{"formula": "ScZrW4", "sg": "F-43m", "xc": "PET-OMAD-S (machine-learned potential)", "formation energy per atom [eV per atom]": -0.1}
{"formula": "Ta2NbAsN2", "sg": "Amm2", "xc": "HSE12s", "elastic Debye temperature θD [K]": 558.6}
{"formula": "In3GaAlN5", "sg": "Cm", "xc": "PBEsol", "V/N [Å³ per atom]": 13}
{"formula": "Cs3KRb2Au3F3", "sg": "Cm", "xc": "PBEsol", "remark": "doubtful", "mean electronic dielectric constant ε∞": 4.373, "mean long-wavelength refractive index": 2.091}
{"formula": "PbSe2", "sg": "I4/mcm", "xc": "optPBE-vdW", "remark": "without LO-TO splitting", "highest phonon wavenumber at q = 0 (without LO–TO splitting) [cm^-1]": 247}
{"formula": "Au2HgSiSSe3", "sg": "Cm", "xc": "BEEF-vdW", "V/N [Å³ per atom]": 28}
{"formula": "BaPtZn", "sg": "P63/mmc", "xc": "HSE06", "K0 [GPa]": 53}
{"formula": "GaAlN2", "sg": "R-3m", "case": "under uniaxial strain of +2.4% in the [11-20] direction", "xc": "HSE03", "computed direct gap Eg,dir [eV]": 3.684}
{"formula": "ZnCdSn2P2As2", "sg": "C2", "case": "under uniaxial strain of +1% in the [001] direction", "xc": "r2SCAN", "lowest zone-centre optic mode frequency (negative when imaginary) [cm^-1]": 62.01}
{"formula": "BaAl2S4", "sg": "I422", "xc": "PET-MAD-S 1.6 (machine-learned potential)", "K0 [GPa]": 36}
{"formula": "Ag2NiSn", "sg": "P4/mmm", "xc": "r2SCAN", "in-plane ρ0 × λ (⊥ c) [10⁻¹⁶ Ω m²]": 8.684, "(ρλ)_c [10⁻¹⁶ Ω m²]": 9.863}
{"formula": "Cs2AgPBr6", "sg": "Fm-3m", "xc": "PBEsol", "remark": "doubtful: the gap is so narrow that the bands may be inverted", "effective mass of electrons [m₀]": 0.23}
{"formula": "Ga3B2P5", "sg": "Imm2", "xc": "PET-MAD-S 1.6+D3(BJ) (machine-learned potential)", "elastic Debye temperature θD [K]": 582.4}
{"formula": "Heusler TiPd2Sn", "sg": "Fm-3m", "xc": "LAK", "V/N [Å³ per atom]": 17}
{"formula": "MgHg3Zn2S2Se4", "sg": "P1", "xc": "PBEsol", "remark": "doubtful: the gap is so narrow that the bands may be inverted", "effective mass of electrons [m₀]": 0.04}
{"formula": "AgInGeSe4", "sg": "I-4", "case": "under uniaxial strain of +0.5% in the [001] direction", "xc": "r2SCAN", "strain energy per atom [meV/atom]": 0.056, "longitudinal stress in uniaxial tension (+) or compression (−) [GPa]": 0.133}